Calculated properties

With CAM-B3LYP, we obtain for AgLiZnTe2 [P3m1] (on the lattice of NaLiZnTe2) a theoretical bandgap of 3.76 eV.